Computed values

At the G0W0 from r2SCAN, with spin-orbit coupling where it matters, at 300 K level, chalcopyrite InLiTe2 (I-42d) shows a G0W0 hole density-of-states effective mass of 0.59 m_0.